Computed values

Within HSEsol, Cs2TiO3 (cesium metatitanate) in Cmcm is found to have a magnetic moment of 0.0 Bohr magnetons per atom.
K3InP2 in Ibam was studied in r2SCAN meta-GGA, where its magnetic moment equals 0.0 Bohr magnetons per atom.
Li5CuS3 in Imm2 was studied in r2SCAN meta-GGA, where its magnetic moment equals 0.0 Bohr magnetons per atom.
Within r2SCAN meta-GGA, K2NaRhF6 in Fm-3m is found to have a magnetic moment of 0.0 Bohr magnetons per atom.
CaICl (calcium chloride iodide) in P3m1 was studied in r²SCAN+rVV10, where its magnetic moment equals 0.0 Bohr magnetons per atom.
Within r2SCAN meta-GGA, NaV2O4 in P2/m (remark: the magnetic order is undecided) is found to have a magnetic moment of 0.4 Bohr magnetons per atom.
Within r²SCAN+U, Mn2V3O8 in C2/m is found to have a magnetic moment of 0.0 Bohr magnetons per atom.
Within r²SCAN+U, Ac2AlTiO6 in Cmmm is found to have a magnetic moment of 0.0 Bohr magnetons per atom.
Within r2SCAN meta-GGA, Zr5IrC3 in P4/mmm is found to have a magnetic moment of 0.0 Bohr magnetons per atom.
HfMo2Te2O12 in P-421c was studied in r2SCAN meta-GGA, where its magnetic moment equals 0.0 Bohr magnetons per atom.
Ni7O8 in P4332 was studied in r²SCAN+U (remark: the magnetic order is undecided), where its magnetic moment equals 0.0 Bohr magnetons per atom.
Within DFT (PBE), La9Mn2I8 in P-3m1 is found to have a magnetic moment of 0.0 Bohr magnetons per atom.